Computed values

Calculations on the (100) surface of Cd2SeS (P-4m2) with DFT (r2SCAN) yield a surface energy of 0.41 J m-2.